First-principles data

Q: What does r2SCAN+rVV10 give for a gain peak (mostly the C-C stretch of CH bonded to two C and Ru; the higher in wavenumber of 2 such) in the infrared difference spectrum (after less before, reacting groups only, field normal to the surface, 20 cm-1 line width) of the step Si-H* + RuCp2 → Si-Ru(C5H5)* + CpH on Si(100)-(2×1):H with one H bonded to each Si of every dimer (computational cell 1.2 nm² in area) (remark: not checked against measurements; this method's intensities are noisy on Si and Ge, and weak ones by twofold or more; the product may have lower forms)?
A: The IR intensity gain per cell, expressed as a single line of equal peak height is 1.5 km/mol.

Task: estimate the HSE06 ΔSCF on r2SCAN geometries result for a pair made of Al on the Ge site and the O vacancy in rutile GeO2 (charge +1, atom: O with 2 Ge at 1.80 to 2.04 Å and 1 Al at 1.83 Å, 1.8 Å from the defect) (remark: such values missed their lab check).
Answer: O 1s core-electron binding energy shift (ΔCEBE) relative to the pristine lattice 0.48 eV